Computed values

HSE06 ΔSCF on r²SCAN+rVV10 geometries predicts that a surface Ti atom (bonded to 5 O, and to F of the adsorbate; 1.6 Å below the adsorbate-free surface's top heavy atom; one of 3 alike) beside intact adsorbed HfF4 on surface-hydroxylated anatase TiO2(001) (4.7 OH_t/nm²) (at a coverage of 0.78/nm²) (remark: its lab check passed, but had no case like this; the real surface's full reconstruction is left out; its calibration, in a metal, may not carry over; less sure for a transition metal in a compound) has a BE(Ti 2p3/2) relative to E_vac of the surface prior to adsorption (single-line experimental calibration) of 463.86 eV. r²SCAN ΔSCF on r²SCAN+rVV10 geometries predicts that a surface Ti atom (bonded to 5 N and H; 0.1 Å below the adsorbate-free surface's top heavy atom) beside the adsorbed product of the step SiH2(NEt2)2 → SiH2(NEt2)* + NEt2* on bare (100) face of TiN (at a coverage of 0.86/nm²) (remark: its lab check passed, but had no case like this; the program warned about the relaxation's electronic state; its calibration, in a metal, may not carry over; the product may have lower forms) has a BE(Ti 2p3/2) relative to the Fermi edge with single-line experimental calibration of 454.60 eV. PBEsol ΔSCF on r²SCAN geometries predicts that a Ti atom (bonded to 1 O at 2.01 Å and 5 N at 2.05 to 2.14 Å; bonded to the added O; in the electrode's outer plane) at interstitial O (1.9 Å into the amorphous HfO2 from the electrode's outer plane) in a stack of amorphous HfO2 sandwiched between TiN(001) electrodes (remark: atoms' shifts narrowly missed their lab check; one small model of the interface; the stack has a lower, rebuilt form; includes a wider rearrangement of the stack; atoms move off their sites) has a Ti 2p3/2 XPS peak position in binding energy (EF = 0, calibrated to one measured peak) of 455.60 eV, a shift in the titanium 2p binding energy from its average in the interior of the electrode in the structure without the defect of -0.01 eV, an initial-state contribution to the Ti 2p core-level shift relative to the mean line position inside the electrode without the defect of 0.01 eV and a screening contribution to the Ti 2p binding-energy shift, referenced to the average inside the electrode of the defect-free stack of -0.02 eV. r²SCAN ΔSCF on r²SCAN+rVV10 geometries predicts that a Ti atom (in C6H18N3Ti; bonded to 3 N, and to Si of the surface) of the adsorbed product of the step Ti(NMe2)4 → Ti(NMe2)3* + NMe2* on pristine p(2×2)-reconstructed Si(100) with buckled dimers (at a coverage of 0.85/nm²) (remark: its lab check passed, but had no case like this; its calibration, in a metal, may not carry over; the product may have lower forms; less sure, as electrons probably drifted into a level that the hole pulls down; less sure for a transition metal in a compound) has a BE(Ti 2p3/2) relative to E_vac of the surface prior to adsorption (single-line experimental calibration) of 460.70 eV. RPBE ΔSCF on r²SCAN+rVV10 geometries predicts that a Ti atom (bonded to 4 I, and to Ru of the surface) of intact adsorbed TiI4 on bare Ru(0001) (coverage 0.99 per nm²) (remark: its lab check passed, but had no case like this; partly dissociated, with a bond stretched by over 18%; its calibration, in a metal, may not carry over; at best metastable, as a reacted form is lower; less sure for a transition metal in a compound) has a BE(Ti 2p3/2) relative to the Fermi edge with single-line experimental calibration of 454.26 eV. RPBE ΔSCF on r²SCAN+rVV10 geometries predicts that a surface Ti atom (bonded to 7 Si, and to N of the adsorbate; 0.2 Å above the adsorbate-free surface's top heavy atom) beside intact adsorbed ZrCp(NMe2)3 on pristine (001) facet of C54-type TiSi2 (at a coverage of 0.64/nm²) (remark: its lab check passed, but had no case like this; the thin slab distorts; the surface is metastable, as it has a lower form; its calibration, in a metal, may not carry over; at best metastable, as a reacted form is lower) has a BE(Ti 2p3/2) relative to the Fermi edge with single-line experimental calibration of 454.11 eV.